{"formula": "tetragonal CuNi2Co3", "sg": "P4/mmm", "case": "in the PtNi2Co3 lattice", "xc": "r²SCAN", "N(E) within ~0.2 eV of E_F [states/eV per atom]": 0.679, "spin polarization near the Fermi level [%]": -59.69, "maximum local spin moment [μ_B]": 2.029}
{"formula": "rhombohedral YInS2", "sg": "R-3m", "xc": "r2SCAN0", "computed min. direct gap [eV]": 3.666}
{"formula": "trigonal CaZn5Te6", "sg": "P3m1", "xc": "WC", "remark": "doubtful: it includes the strain energy of another functional's geometry", "E_f [eV per atom]": -0.52}
{"formula": "tetragonal Y4Cu4O4SSe3", "sg": "P4mm", "xc": "optB86b-vdW", "hole eff. mass (directional harmonic avg.) [m_e]": 0.606}
{"formula": "C40 CrSi2", "sg": "P6222", "case": "-1.5% biaxial strain in the (0001) plane", "xc": "r²SCAN", "perpendicular strain ε_⊥ along the (0001) normal [%]": 0.763}
{"formula": "rhombohedral MgBeZn2Te4", "sg": "R3m", "xc": "LAK", "computed E_gap [eV]": 2.41}
{"formula": "SrZrAs2O8", "sg": "C2/m", "case": "at 4 GPa", "xc": "WC", "computed min. direct gap [eV]": 3.417}
{"formula": "trigonal Co2Al2Si", "sg": "P-3m1", "case": "uniaxially strained by -1% along [0001]", "xc": "PBEsol+DMFT", "largest local d moment surviving at long times in the paramagnet [μ_B]": 0.108, "highest instantaneous on-site magnetic moment of the d electrons [μ_B]": 1.311, "ratio of the quasiparticle effective mass to the band mass": 1.266}
{"formula": "Y2Sc3N5", "sg": "C2/m", "xc": "mBEEF", "E_f [eV per atom]": -1.98}
{"formula": "rhombohedral Sc3C2", "sg": "R-3m", "case": "in the Sc3N2 lattice", "xc": "HISS", "lowest zone-center optical phonon frequency (negative if imaginary) [1/cm]": 154.2}
{"formula": "orthorhombic LaMoN3", "sg": "Pmc2_1", "xc": "DFT-LDA", "computed min. direct gap [eV]": 1.438}
{"formula": "Cu2NiSiO4", "sg": "P2/m", "xc": "PET-OMat-S (machine-learned potential)", "bulk modulus [GPa]": 169}